Calculated properties

Compound  Symmetry  System  Functional  Volume [Å³ per atom]
La4NiPt3Si4  C2  at 0.5 GPa  r2SCAN+rVV10+SOC  21.4
RbLaIn2Br6  R3  -  DFT-r2SCAN  41.4
K3TeH  No. 221  -  DFT-r2SCAN  30.4
AsSBr  No. 2  -  rVV10  25.9